Calculated properties

2H-YCuO2 (space group P63/mmc)
functional: DFT (PBEsol)
volume: 15.0 Å3/atom